Simulation summary

According to WC, S incorporated on the P sublattice (S_P) in ordered AlP₀.₂As₀.₈ (R3m) (sublattice concentration 1/4) (remark: doubtful) has a total spin moment ms of the cell of 0.246 μB and a largest local magnetic moment (spin contribution) of 0.030 μB.